Computed values

At the MS-PBEl level, hcp Ru (P6$_3$/mmc) (+1% axial strain in the [1$\bar{1}$00] direction) shows a density of states within about 0.2 eV of the Fermi level of 0.764 states/eV per atom, a mean Fermi velocity of 6.693 10⁵ m/s, an energy relative to the unstrained cell of 2.113 meV/atom and a uniaxial stress, positive in tension of 5.360 GPa.
At the r²SCAN level, HfMoNi2Ge4 (P4mm) (remark: doubtful: the cells may be in different spin or electronic states, so their differences needn't come from the stated change) shows a density of states within about 0.2 eV of the Fermi level of 0.470 states/eV per atom.
At the PBEsol+SOC level, VRh$_2$Ir (P4/mmm) shows a density of states within about 0.2 eV of the Fermi level of 0.572 states/eV per atom and a mean Fermi velocity of 4.703 10⁵ m/s.
According to optB88-vdW, Ti3Ir2Si3 (P-62m) has a density of states within about 0.2 eV of the Fermi level of 0.703 states/eV per atom.
At the rev-vdW-DF2 level, GeSc2STe3 (R3m) shows a density of states within about 0.2 eV of the Fermi level of 0.266 states/eV per atom.
At the rev-vdW-DF2 level, La2Pt4ZnAg3 (C222) (+2% biaxial strain in the (100) plane, other dimensions held) shows a density of states within about 0.2 eV of the Fermi level of 0.369 states/eV per atom.
At the LDA level, NiSi (Pmmn) (+4.5% shear, axes [010] and [100]) shows a density of states within about 0.2 eV of the Fermi level of 0.278 states/eV per atom, a mean Fermi velocity of 5.826 10⁵ m/s, an energy relative to the unstrained cell of 9.388 meV/atom and a shear stress of 6.011 GPa.
At the BEEF-vdW level, ordered In$_{0.5}$Al$_{0.5}$Zn (P4/mmm) shows a density of states within about 0.2 eV of the Fermi level of 0.363 states/eV per atom, a shear modulus (Hill average) of 5.21 GPa, a Young's modulus (Hill average) of 15.06 GPa, an elastic constant C11 of 54.74 GPa, an elastic constant C12 of 46.84 GPa and an elastic constant C13 of 34.76 GPa.
According to HSE, WRu$_3$Si$_4$ (R3) (+2.25% shear, axes [11$\bar{2}$0] and [1$\bar{1}$00]) has a density of states within about 0.2 eV of the Fermi level of 0.327 states/eV per atom, an energy relative to the unstrained cell of 2.865 meV/atom and a shear stress of 3.053 GPa.
According to r²SCAN, NiCr (Pmma) has a density of states within about 0.2 eV of the Fermi level of 0.950 states/eV per atom and a mean Fermi velocity of 2.399 10⁵ m/s.
At the optB86b-vdW level, CdNi (R$\bar{3}$m) shows a density of states within about 0.2 eV of the Fermi level of 0.894 states/eV per atom.
According to HSE, LaRu$_2$In$_2$C (P4/mmm) has a density of states within about 0.2 eV of the Fermi level of 0.449 states/eV per atom.
At the HSEsol level, Mo$_3$Bi (Pm$\bar{3}$n) (remark: doubtful) shows a density of states within about 0.2 eV of the Fermi level of 0.447 states/eV per atom.
According to r²SCAN, Rh$_3$Ru (Pm$\bar{3}$m) (cell parameters taken from Rh$_3$Co) has a density of states within about 0.2 eV of the Fermi level of 1.112 states/eV per atom and a mean Fermi velocity of 5.549 10⁵ m/s.
At the r2SCAN+SOC level, Ti7AlN2 (Fm-3m) shows a density of states within about 0.2 eV of the Fermi level of 0.998 states/eV per atom.
According to BEEF-vdW, Mg$_2$Pt (I4/mcm) (cell parameters taken from Mg$_2$Ni) has a density of states within about 0.2 eV of the Fermi level of 0.261 states/eV per atom.